Calculated properties

the aqueous cleavage of the Ge-O bond of Ge(OH)3-OGe(OH)3 (a cluster model of GeO2) by acid hydrolysis with H3O⁺ (3 further explicit waters, etchant at 1 mol/L, an alternative to the lowest path found, associative path) was studied in r²SCAN-D4/SMD//B3LYP-D4 (remark: this method missed its lab check; probably too high, as the hydronium must stay beside the bond), where its ΔG‡ at 25 °C (maximum rise in G from the reactants or any prior minimum) equals 44.6 kJ mol⁻¹.

OH⁻ attack on a SiHF2-GeH3 cluster representing SiGe with Si–Ge bond rupture in aqueous medium (3 further explicit waters, etchant at 1 mol/L, an alternative to the lowest path found, associative path) was studied in DLPNO-CCSD(T)/CBS//B3LYP-D4 plus ωB97M-V/SMD solvation (remark: this method missed its lab check; rough, as a constrained structure stands in for a saddle; ωB97M-V's barriers for Ge and SiGe are far above those from measured etch rates), where its ΔG‡ at 25 °C (maximum rise in G from the reactants or any prior minimum) equals 45.1 kJ mol⁻¹.